Calculations on trigonal Pt4SSe7 (P3m1) with HSE06+D3(BJ) yield a density of states within about 0.4 eV of the Fermi level of 0.103 states/eV per atom. Calculations on Y2Sc2In2O (I4/mmm) with PBEsol (remark: doubtful: the average over energy may be far from the value at the Fermi level itself, and can even change the other way) yield a density of states within about 0.4 eV of the Fermi level of 0.585 states/eV per atom.